DFT results

## tetragonal MgCaSr<sub>5</sub> in P4/mmm
r2SCAN results
calculated band gap: 0.00 eV

## triclinic Ni<sub>2</sub>SbO<sub>3</sub> in P-1
HSE06 results
calculated band gap: 1.64 eV